DFT results

Crystal & Functional & Work of separation [J/m²] & Shortest distance across [Å] & Contact potential [eV] \\
\hline
hexagonal NbAu$_{2}$(11$\bar{2}$0) on a fcc Au(100) substrate & r2SCAN+rVV10 & 3.08 & 2.64 & -0.131 \\